Calculated properties

We ran the RPA on the spins' coupling (on r2SCAN+U's orbitals) on the barium nickel uranium oxide Ba2NiUO6 (Fm-3m) (remark: too small to rank the orders) and found that its E_AFM − EFM (RPA) is 2 meV per magnetic atom.
We ran the RPA on the spins' coupling (on r2SCAN+U's orbitals) on Li4FeSbO6 (C2) (remark: too small to rank the orders) and found that its E_AFM − EFM (RPA) is -2 meV per magnetic atom.
We ran the RPA on the spins' coupling (on r2SCAN+U's orbitals) on ZnCrO(PO4) (C2/c) and found that its E_AFM − EFM (RPA) is -19 meV per magnetic atom and its superexchange interaction via one bridging anion in the random-phase approximation is -9.6 meV.
When Rb2Mn(HPO4)(H2PO4)F2 (P2_1) is calculated with the RPA on the spins' coupling (on r2SCAN+U's orbitals) (remark: too small to rank the orders), the E_AFM − EFM (RPA) is 0.0 meV per magnetic atom.
We ran the RPA on the spins' coupling (on r2SCAN+U's orbitals) on the lithium chromium oxide Li3CrO4 (P2_12_12_1) (remark: too small to rank the orders) and found that its E_AFM − EFM (RPA) is -2 meV per magnetic atom.
We ran the RPA on the spins' coupling (on r2SCAN+U's orbitals) on the rubidium neptunium oxide Rb2NpO4 (I4/mmm) (u: 1.0) (remark: too small to rank the orders) and found that its E_AFM − EFM (RPA) is 3 meV per magnetic atom.
We ran the RPA on the spins' coupling (on r2SCAN+U's orbitals) on V2Si2O7 (P-1) and found that its E_AFM − EFM (RPA) is -6 meV per magnetic atom.
When the scandium vanadium oxide Sc2V4O9 (P-3c1) is calculated with the RPA on the spins' coupling (on r2SCAN+U's orbitals), the E_AFM − EFM (RPA) is -15 meV per magnetic atom.